First-principles data

We ran OFR2 on Al2B (P-3m1) and found that its energy of formation is 0.03 eV per atom.

When In2AlGaNAs3 (Cm) is calculated with SevenNet-0+D3(BJ) (machine-learned potential), the energy of formation is -0.18 eV per atom.

When BaSr2Hf3O9 (P4/mmm) is calculated with DFT-r2SCAN, the energy of formation is -3.63 eV per atom.

When In4BP5 (R3m) is calculated with DFT-PBEsol, the energy of formation is 0.01 eV per atom.

We ran PET-OMat-S (machine-learned potential) on Ti3GaN (P4/mbm) and found that its energy of formation is -1.03 eV per atom.

We ran RPA@r2SCAN on ordered Al0.75In0.25Se (Pm-3m) and found that its energy of formation is -0.49 eV per atom.

We ran DFT-HSE06 on Sc9Ni2Pd (Immm) and found that its energy of formation is -0.34 eV per atom.

We ran DFT-r2SCAN on Ti2RhPdGa2 (P-6m2) and found that its energy of formation is -0.74 eV per atom.

We ran MACE-MPA-0 (machine-learned potential) on Mo8Pd (I4/mmm) and found that its energy of formation is 0.10 eV per atom.

When Li2CdSiSe4 (I-4) is calculated with PBEsol+D3(BJ) (remark: doubtful: it includes the strain energy of another functional's geometry), the energy of formation is -0.76 eV per atom.

We ran DFT-HSE06 on TaWN2 (P31m) and found that its energy of formation is -0.60 eV per atom.

When Ta2VC3 (P-3m1) is calculated with DFT-r2SCAN, the energy of formation is -0.66 eV per atom.

When AgBC4PN3 (R3m) is calculated with DFT-PBEsol, the energy of formation is 0.51 eV per atom.

When AgAlSiSe4 (I-4) is calculated with SCAN (remark: doubtful: it includes the strain energy of another functional's geometry), the energy of formation is -0.61 eV per atom.

When InB3N4 (Cm) is calculated with DFT-r2SCAN, the energy of formation is -0.65 eV per atom.

When ordered In0.2Ga0.2Al0.6Sb (Imm2) is calculated with DFT-PBEsol, the energy of formation is -0.09 eV per atom.

We ran DFT-r2SCAN on KScS2 (R-3m) and found that its energy of formation is -2.04 eV per atom.

When ordered Hg0.4Zn0.6S0.4Te0.6 (R3m) is calculated with PET-OMat-S (machine-learned potential), the energy of formation is -0.35 eV per atom.

When Zr3Pt2PdZn3 (P-62m) is calculated with DFT-r2SCAN, the energy of formation is -0.83 eV per atom.

We ran MACE-MPA-0 (machine-learned potential) on orthorhombic KCN (Pmmn) (remark: doubtful: it relaxed to a cell whose proportions differ from the given one's by over 8%) and found that its energy of formation is -0.32 eV per atom. As measured, KCN (Fm-3m) has a formation enthalpy of -113 kJ/mol (298 K).

We ran DFT-HSE06 on Hf4GaC2Se (P-6m2) (remark: doubtful: it includes the strain energy of another functional's geometry) and found that its energy of formation is -1.08 eV per atom.

We ran DFT-HSE06 on Ti4InO2S (P-6m2) (remark: doubtful: it includes the strain energy of another functional's geometry) and found that its energy of formation is -1.57 eV per atom.

When SrZrSeO6 (P312) is calculated with DFT-r2SCAN, the energy of formation is -2.26 eV per atom.

When Y4HfZrP6 (Cmmm) is calculated with vdW-DF2, the energy of formation is -1.51 eV per atom.

When Zr8In (I4/mmm) is calculated with TM, the energy of formation is -0.11 eV per atom.

When BaLaZn2Sn2 (P-3m1) is calculated with PET-OMat-S (machine-learned potential), the energy of formation is -0.59 eV per atom.

We ran DFT-HSE06 on Cd2Ge2BiAs3 (C2) and found that its energy of formation is -0.07 eV per atom.

When SrCu2Si2 (I4/mmm) is calculated with PET-OMat-S (machine-learned potential), the energy of formation is -0.35 eV per atom.

We ran N12 on HfZrWC2 (R3m) and found that its energy of formation is -0.63 eV per atom.

We ran PBEsol+D3(BJ) on Li2GeO3 (P212121) (remark: doubtful: it includes the strain energy of another functional's geometry) and found that its energy of formation is -1.95 eV per atom.

When Sr4SbBiO (I4mm) is calculated with DFT-HSE06, the energy of formation is -1.65 eV per atom.

We ran DFT-r2SCAN on PbGe4SeTe4 (I4/mmm) and found that its energy of formation is -0.11 eV per atom.